Simulation summary

Co₄Pt₃Ni in Immm, No. 71 was studied in MACE-MPA-0 (machine-learned potential), where its bulk elastic modulus equals 228 GPa.
Na₃GaH₆ in Fm3̄m, No. 225 was studied in SG4, where its bulk elastic modulus equals 31 GPa.
K4CuAgSb2 in C2/m was studied in SOGGA, where its bulk elastic modulus equals 20 GPa.
Cs2AlF5 in P4/mmm was studied in PBEsol, where its bulk elastic modulus equals 28 GPa.
ScPtIn₂ in Cmcm, No. 63 was studied in PBEsol, where its bulk elastic modulus equals 110 GPa.
Within PBEsol, Co2B in I4/mmm is found to have a bulk elastic modulus of 263 GPa.
Within PBEsol, CdCuSi₂P₄ in I4̄, No. 82 is found to have a bulk elastic modulus of 91 GPa.
Within SevenNet-l3i5 (machine-learned potential), Ta6AuSb in P-4m2 is found to have a bulk elastic modulus of 190 GPa.
Within PBEsol, Nb₃Ni in Pm3̄n, No. 223 is found to have a bulk elastic modulus of 198 GPa.
Within GFN1-xTB (tight binding), In2Ga2AlN5 in Cm is found to have a bulk elastic modulus of 89 GPa.
Within PBEsol, Hf₃P in I4̄, No. 82 is found to have a bulk elastic modulus of 146 GPa.
Within PBEsol, Mg₂HgZnSe₃S in Cm, No. 8 is found to have a bulk elastic modulus of 55 GPa.
Within PBEsol, Mn4Ga4Al3In in Imm2 is found to have a bulk elastic modulus of 108 GPa.
YPt₄Ge in Pmma, No. 51 was studied in PET-OMAD-S (machine-learned potential), where its bulk elastic modulus equals 178 GPa.
Within PBEsol, AgCu3Ni2Sn2 in R-3m is found to have a bulk elastic modulus of 144 GPa.
Within rVV10, In₅GaSe₃S₃ in P3m1, No. 156 is found to have a bulk elastic modulus of 30 GPa.
Ca₃TaN₃ in Cmcm, No. 63 was studied in PBEsol, where its bulk elastic modulus equals 87 GPa.
Zn₄SeS₂Te in I4̄, No. 82 was studied in PBEsol, where its bulk elastic modulus equals 68 GPa.
CaAuZn2Ga in Fmm2 was studied in HSE06, where its bulk elastic modulus equals 65 GPa.
Within PET-OMAD-S (machine-learned potential), CaLa2Ag2Al7 in R3m is found to have a bulk elastic modulus of 69 GPa.
Pd₆BBi₂ in Fm3̄m, No. 225 was studied in PET-OMAD-S (machine-learned potential), where its bulk elastic modulus equals 136 GPa.
Cs2CaZn2Se2S2 in C2/m was studied in PET-OMAD-S+D3(BJ) (machine-learned potential), where its bulk elastic modulus equals 34 GPa.
Within PBEsol, ZrTa₂WC₄ in R3m, No. 160 is found to have a bulk elastic modulus of 327 GPa.
TlCdInBr₆ in P312, No. 149 was studied in PBEsol, where its bulk elastic modulus equals 18 GPa.
Within PET-OMat-S+D3(BJ) (machine-learned potential), Cu₃AgZn₂Si₂S₈ in P1, No. 1 is found to have a bulk elastic modulus of 83 GPa.
Within PBEsol, Na₆CrFeSi₂C₂O₁₄ in Pm, No. 6 (remark: not the ground state) is found to have a bulk elastic modulus of 74 GPa.
Within Stillinger-Weber (force field), CdZn₄SeTe₄ in Imm2, No. 44 is found to have a bulk elastic modulus of 54 GPa.
Within MEAM (force field), Pt₅Ni₄ in I4/mmm, No. 139 is found to have a bulk elastic modulus of 239 GPa.
Within r²SCAN, HfTi2Mo9 in Immm is found to have a bulk elastic modulus of 222 GPa.
HfPd5In4 in P4/mmm was studied in PET-OMat-S (machine-learned potential), where its bulk elastic modulus equals 105 GPa.
BaYCuSe₃ in P2₁/m, No. 11 was studied in PET-OMAD-S (machine-learned potential), where its bulk elastic modulus equals 47 GPa.
Within PET-OMAD-S+D3(BJ) (machine-learned potential), SbTeSe in P1̄, No. 2 (remark: doubtful) is found to have a bulk elastic modulus of 45 GPa.